First-principles data

Q: What does PBE+D3(BJ) give for a sheet of Bi4SSe3Te2 (C2/m) (1 layer)?
A: The formation energy from the elements is -0.28 eV atom⁻¹.

Q: What does PET-OMat-S+D3(BJ) (machine-learned potential) give for K5Sr2As3 (I4/mmm)?
A: The formation energy from the elements is -0.60 eV atom⁻¹.

Task: estimate the DFT (LDA) result for Ca2P (R-3m) (remark: doubtful: it includes the strain energy of another functional's geometry).
Answer: formation energy from the elements -0.88 eV atom⁻¹

Task: estimate the DFT-PBEsol result for monoclinic Ge3 S1 Te2 (Cm).
Answer: formation energy from the elements -0.15 eV atom⁻¹

Q: What does DFT (LDA) give for In2AlGaO6 (Cm) (remark: doubtful: it includes the strain energy of another functional's geometry)?
A: The formation energy from the elements is -2.32 eV atom⁻¹.

Task: estimate the DFT-PBE result for orthorhombic ordered Ga0.2Al0.8P0.6As0.4 (Imm2).
Answer: formation energy from the elements -0.53 eV atom⁻¹

Q: What does DFT-r2SCAN give for cubic K2PtBr6 (Fm-3m)?
A: The formation energy from the elements is -1.28 eV atom⁻¹.
As measured, it has a formation enthalpy of -1040 kJ/mol (single crystal, 298 K).

Q: What does PBE+D3 give for monoclinic Ba1 P1 Se3 (P2_1/c) (remark: doubtful: it includes the strain energy of another functional's geometry)?
A: The formation energy from the elements is -1.06 eV atom⁻¹.